Simulation summary

Task: estimate the optB88-vdW//rev-vdW-DF2 result for an adlayer of NO on Al/Cu-terminated θ-CuAl2(101) (1.41 nm² cell) (remark: not checked against measurements; at best metastable in rev-vdW-DF2).
Answer: average E<sub>ads</sub> at 0.7 adsorbates/nm², negative for exothermic adsorption -3.24 eV